First-principles data

cubic Li4Cl3F [Pm-3m, #221]; LDA (remark: doubtful: the cell and its end members may not have kept one structure); energy of mixing from LiF and LiCl in the Fm-3m structure 131.1 meV/atom